Simulation summary

1. ruthenium metal (Ru) [#194], Co_Ru at the (0001) I2 stacking fault: RPBE on r²SCAN geometries (remark: not checked against measurements; this method finds another magnetic state) ΔE_seg (site adjacent to the fault plane, nearest position, negative = segregation favored) -0.076 eV
2. Cl:Si(111) surface, reaction GeH4(g) + Cl* → GeH3* + HCl(g) (exchange with a surface group; the two bonds swap partners) at a surface Si atom, 1.15 nm² cell: rev-vdW-DF2//r²SCAN+rVV10 (remark: not checked against measurements) transition-state energy above the adsorbed reactants 3.00 eV, ETS relative to the separated reactants 2.85 eV, reverse barrier from the adsorbed products 2.54 eV, overall barrier Eb (biggest climb from any state to a downstream state, up to and including desorption) 3.00 eV
3. H_i in a-In-Zn-O (In:Zn = 2:1), mean over sites: HISS (remark: a learned potential made the glass; not checked against measurements; some of its traps are shallow in r2SCAN, and may ionise in a larger cell) E(OH beside 2 trapped e⁻) − E(hydride) at charge -1 -0.36 eV
4. α-cristobalite SiO2(101) slab terminated with OCH3 at 4.9 groups/nm², reaction aniline → C6H6N(CH3)* + H* (in which the surface's O-C bond parts, with what it took from the surface in brackets), 1.63 nm² cell, gas at 10 Pa: transition-state theory on HSE06-D3(BJ)//r²SCAN+rVV10 (remark: r2SCAN+rVV10 missed its lab check on sticking probabilities; a product has no bond to the surface, and might desorb; with estimated vibrations) log10 of net reaction events per site per second at 150 °C, disregarding competing reactions -31.2, log10 of net reaction events per site per second at 250 °C, disregarding competing reactions -25.7, log10 of net reaction events per site per second at 350 °C, disregarding competing reactions -21.9, log10 of net reaction events per site per second at 450 °C, disregarding competing reactions -19.2
5. ruthenium monosilicide (RuSi) [#221], in tension along [100], other stresses relaxed: DFT-PBEsol true stress in tension at 1% strain 4.52 GPa, true stress in tension at 2.5% strain 10.8 GPa, true stress in tension at 5% strain 20.1 GPa, true stress in tension at 7.5% strain 26.1 GPa
6. interstitial F in amorphous In-Ga oxide (In:Ga = 1:5), at a site where it rests at charge -1 as a fluoride ion, with F bonded to Ga at 1.95 Å, In at 2.16 Å, Fermi level at the conduction band minimum, against ½F2: HSE06 (relaxed in HSE06) (remark: a learned potential made the glass; not checked against measurements; one site in one model) formation energy at charge -1 -3.77 eV
7. amorphous InGaZnO4 of low density (4.75 g/cm³), Zn atom (neighbours O at 1.86, 1.88 and 1.91 Å; nearest metal Ga at 3.06 Å; 4.64 Å from the defect) at an O vacancy holding two H (charge +1; as H2; the missing O was bonded to 1 Ga and 2 Zn; nearest metals Ga at 1.8 Å, Zn at 2.6 Å, Zn at 2.8 Å, In at 3.1 Å and Ga at 3.7 Å): LAK on r²SCAN geometries (remark: not checked against measurements; a learned potential made the glass; the structure isn't a minimum in HSE06; the isotropic part lacks core polarization; this form is never the stable one in HSE06) A_iso(⁶⁷Zn) 18.3 MHz, smallest-magnitude principal value of the ⁶⁷Zn hyperfine tensor 17.4 MHz, ⁶⁷Zn hyperfine coupling Ayy (intermediate-magnitude principal value) 18.1 MHz, principal value of A(⁶⁷Zn) with the largest magnitude 19.5 MHz
8. Pd2Zn intermetallic [#62], r2SCAN structure, axes b < a < c: HSE06 + Boltzmann transport with a constant mean free path (remark: not checked against measurements) orbital contribution to the transverse MR ratio (3-axis avg., B·λ = 100 T·nm) 2.8 %, orbital contribution to the transverse MR ratio (3-axis avg., B·λ = 1000 T·nm) 51 %, longitudinal orbital MR (three-axis average, field × mean free path = 100 T nm) 0.83 %, longitudinal orbital MR (three-axis average, field × mean free path = 1000 T nm) 13 %
9. surface reaction MoOF3_ads → MoOF2_ads + F_ads on single-crystal Mo(110): harmonic transition-state theory on RPBE//rev-vdW-DF2 log10 of the rate constant of the forward reaction in s⁻¹ at 200 °C 5.9, log10 of the rate constant of the forward reaction in s⁻¹ at 300 °C 7.0, log10 of the rate constant of the forward reaction in s⁻¹ at 400 °C 7.9, log10 of the site-normalized backward rate constant in s⁻¹ at unit coverages, 300 °C 6.4
10. ReOF2 + O channel of gas-phase ReO2F2 dissociation: PBE0-D3(BJ)//ωB97X-D3(BJ) (remark: not checked against measurements) bond dissociation energy at 0 K 5.64 eV
11. amorphous HfO2 with 6.7 OH per nm², reaction O-H* + MoO2Cl2 → O-MoOCl2(OH)*, 1.19 nm² cell: HSE06-D3(BJ)//r²SCAN+rVV10 (remark: not checked against measurements; one patch of a glass that a learned potential made) final-state energy with products adsorbed, relative to reactants at infinite separation -1.71 eV
12. zinc-blende GeSi [#216], substitutional lithium on the silicon site: DFT-HSE06 (remark: may be too deep; a charge may not be stable; a less sure level) ε(+/0) − Ev 0.05 eV, Ec − ε(+/0) 1.04 eV
13. bulk SnO2 (P42/mnm) in which H substitutes for 3.12 mol% of the O (dopant density 1.7×10²¹ cm⁻³), periodic array of neutral dopants, at the undoped r2SCAN lattice, no spin-orbit coupling: TASK on r²SCAN geometries (remark: not checked against measurements) VBM energy of the doped crystal relative to the pristine VBM, after alignment at the host cores -0.079 eV, spectral weight PKm(k) of the valence band edge state 94 %, proportion of the VBM wavefunction residing on H 0.0 %, shift of the conduction band minimum on doping, referenced to the host atomic cores 0.261 eV, spectral weight PKm(k) of the conduction band edge state 92 %, H share of the CB edge 2.8 %
14. Y atom dissolved interstitially in amorphous Si4O5N2, charge +2, Fermi level at mid-gap, mean over cells' lowest sites: DD-PBE0 on r²SCAN geometries (remark: not checked against measurements; a learned potential made the glass) solution energy referenced to the isolated Y atom -4.78 eV
15. gaseous GeF2Cl2, name: dichlorodifluorogermane: CCSD(T)//ωB97X-D3(BJ) (remark: not checked against measurements) IE_ad 12.19 eV, EA_v 0.26 eV, electron affinity E(optimized neutral) − E(optimized anion) 1.70 eV, negative-ion vertical detachment energy 3.60 eV
16. splitting of SiF2N(CH3)2* into N(CH3)2* and SiF2* on the tetragonal MoSi2(112) surface with silicon as the outermost layer: rev-vdW-DF2 N-Si bond length in the transition state (breaking bond) 2.54 Å, abs(ν_imag) at the TS, rigid slab 80 1/cm, Q_ads^TS (Bader, net) -0.67 e, ΔE_ZPE‡ for the forward reaction -0.04 eV
17. third saddle point along the reaction coordinate for Ti–O cleavage by HF2⁻ in water (TiO2 modeled as a Ti(OH)3-OTi(OH)3 cluster), 3 further explicit waters, etchant at 1 mol/L, a path on which the metal first binds the new group; at this point: H transfer: ωB97M-V/SMD//B3LYP-D4 WBI(Ti–O_leaving) 0.61, central Ti atomic charge (IAO) 1.47 e, IAO charge on the leaving O -0.86 e
18. the gas-phase reaction SiCl3N(C(CH3)(NCH(CH3)2))(CH(CH3)2) → CH3CH(CH3)NC(CH3)NC(CH3)CH3 + SiHCl3: optB88-vdW//PBE0-D3(BJ) (remark: the same calculation in ωB97M-V missed its lab check on main-group barriers) enthalpy barrier at 298 K for one step 184.9 kJ/mol
19. alpha-Al2O3 [R-3c], interstitial Ni: DFT-r2SCAN (remark: a lower state may be missing) local magnetic moment on the Ni atom in charge state +3, within its PAW sphere 0.78 μ_B, local magnetic moment on the Ni atom in charge state +2, within its PAW sphere 1.54 μ_B, local magnetic moment on the Ni atom in charge state +1, within its PAW sphere 0.88 μ_B
20. amorphous gallium zinc oxide (1:1 Ga:Zn) with one O replaced by N, charge +1, as N bonded to an O, with O bonded to Ga at 1.92 Å, Zn at 2.12 Å, and N bonded to Ga at 1.92 Å, Ga at 1.94 Å, Zn at 1.99 Å: DFT-r2SCAN (remark: a learned potential made the glass; the holes would rather be in the valence band) r(O–N) 1.545 Å, highest harmonic frequency from a partial Hessian of the defect atoms only 786 1/cm, net atomic charge of that O from Bader analysis -0.84 e, net atomic charge of that N from Bader analysis -0.96 e
21. gas-phase dissociative ionization e⁻ + BCl2(OEt) → BCl(OEt)⁺ + Cl + 2 e⁻: PBE0-D3(BJ)//ωB97X-D3(BJ) (remark: not checked against measurements) thermodynamic threshold energy at 0 K 11.57 eV
22. hexagonal gallium(III) nitride, substitutional mercury on the gallium site, charge -1, no free-carrier scattering, 1e20 defects/cm³, averaged over directions: PBEsol (partly with r²SCAN force constants) + T-matrix and Boltzmann transport (remark: the same calculation in r2SCAN missed its lab check on dopants that give free carriers; the defect's scattering is probably a little low; from a small supercell, whose images affect the defect strongly) kL (T = 200 K) 117 W/m-K, kL (T = 400 K) 72.8 W/m-K, kL (T = 600 K) 54.0 W/m-K
23. the aqueous equilibrium [La(H2O)9]³⁺ + H2PO4⁻ ⇌ [La(H2PO4)(H2O)8]²⁺ + H2O, ligand, in any protonation state: phosphate: r²SCAN-D4/SMD//B3LYP-D4 with 12 explicit outer waters (remark: the same calculation in ωB97M-V/SMD missed its lab check; the method's mean absolute error on like measurements is 1.9 log units) log10 K_assoc at T = 25 °C 1.2
24. single Mo adatom on fcc Co(100): RPBE (remark: the same calculation in r2SCAN+rVV10 missed its lab check on barriers) minimum activation energy for surface diffusion by hopping 0.679 eV, activation barrier for atomic exchange between the adatom and the surface layer 0.613 eV
25. gas-phase reaction PCl2I → PCl2 + I: PBE0-D3(BJ) bond strength as the dissociation enthalpy at T = 298 K 187.3 kJ/mol, reaction entropy ΔSr (298 K, 1 bar) 127 J/(mol K)
26. gas-phase dissociative electron attachment e⁻ + GeCpCl3 → GeCl3⁻ + Cp: ωB97M-V//ωB97X-D3(BJ) (remark: not checked against measurements) thermodynamic threshold energy at 0 K -1.34 eV
27. rutile titania [#136], substitutional silver on the titanium site, net spin 1 μB at charge -2 and 0 μB at charge -3: DD-r²SCAN (remark: depends on the cell's size; such values missed their lab check) emission FWHM at 0 K for electron capture in charge state -2 0.49 eV
28. S replacing one Ge atom in isolated 1L puckered GeS: DFT-HSE06 (remark: the same atoms are lower as another defect; one charge is never the lowest in HSE06 (negative U); such values missed their lab check) ε(0/-) − Ev 1.81 eV, Ec − ε(0/-) 0.65 eV, absolute (0/-1) transition level (vacuum level = 0) -3.78 eV
29. B–O bond cleavage in B(OH)2-OSi(OH)3 (a borosilicate glass cluster model) by H2F3⁻ in aqueous solution, 3 further explicit waters, etchant at 1 mol/L, associative path: ωB97M-V/C-PCM//B3LYP-D4 (remark: this method missed its lab check; in ωB97M-V/SMD it lies below a neighboring minimum, so is no barrier from that side) relative Gibbs energy of TS2 (hydrogen transfer, 25 °C, separated reactants as zero) 30.2 kJ/mol
30. defect complex of Sn_In and H near the interface of amorphous HfO2 on amorphous In2O3, 3.0 Å into the amorphous In2O3 from interface 1: DFT-HSE06 (remark: one site in one model; includes a wider rearrangement of the stack; not checked against measurements) hydrogen binding energy (positive when bound, relative to the free atom) for a charge-conserving reaction at q = +3 3.47 eV, hydrogen binding energy (positive when bound, relative to the free atom) for a charge-conserving reaction at q = +2 5.28 eV, energy required to remove the H atom to a free atom, with the Fermi level at the VBM of amorphous In2O3 5.54 eV, dissociation energy for release of a free H atom, EF at midgap of a-In2O3 4.53 eV
31. BaAlGe [P-6m2], r2SCAN structure: PBEsol + Boltzmann transport with a constant mean free path (remark: the same calculation in r2SCAN missed its lab check; the lattice has imaginary phonons at 295 K in one or more functionals; so anisotropic that a polycrystal's value can lie far from the mean) ordinary Hall coefficient for B ∥ a and ωcτ ≪ 1 at 295 K (RH < 0 for electrons) 1.58 ×10⁻¹⁰ m³/C, normal Hall coefficient at 295 K in a weak magnetic field parallel to c (negative for n-type conduction) -2.95 ×10⁻¹⁰ m³/C, orientation-averaged normal Hall coefficient at 295 K (low field, negative for n-type conduction) 0.069 ×10⁻¹⁰ m³/C
32. solid Rh(acac)(C2H4)2, molecular crystal, space group Pnma, 4 formula units per primitive cell: PBE0-D4//rev-vdW-DF2 (remark: the same calculation in rev-vdW-DF2 missed its lab check on differences between like compounds; melting and decomposition are ignored; this method overstates metal-organics' vapor pressures, on average over tenfold) log10 VP (Pa, 25 °C) 0.0, log10 VP (Pa, 50 °C) 1.2, log10 VP (Pa, 100 °C) 3.2, log10 VP (Pa, 150 °C) 4.7, sublimation temperature T_sub at a vapour pressure of 1 mmHg 344 K